Simulation summary

r2SCAN predicts that a Ru_Al substitutional defect at the Σ7 (321)[-111] symmetric tilt GB in NiAl (CsCl type) (solute on the Al site 0.5 Å away from the interface plane, boundary area of 0.92 nm² per solute atom) (remark: not checked against measurements) has a segregation energy from a substitutional site in bulk NiAl (negative if bound) of -0.56 eV.